Simulation summary

Compound; System; Theory; Remark; Result
adsorbate-free Ir(111); N atom (bonded to H and 2 C, and to Ir of the surface) of intact adsorbed HNEt2, adsorbed at a surface density of 0.98 × 10¹⁴ per cm²; r2SCAN ΔSCF on r2SCAN+rVV10 geometries; its lab check passed, but had no case like this; EB(N 1s) (EF = 0, calibrated to one experimental line) 399.61 eV
AlN(0001) with co-adsorbed H on surrounding sites; reaction AlCH3(g) + NH2* → NH(AlH(CH3))* (insertion in a surface bond) at a surface Al atom, θ_H = 0.75 ML, neighbouring Al site occupied by H, cell area 1.00 nm²; RPBE//r2SCAN+rVV10; "not checked against measurements; a lower path may exist; the path was followed in a higher electronic state; the surface rearranged as it relaxed"; "apparent barrier referenced to separated reactants -0.84 eV; ΔE‡_rev 1.90 eV"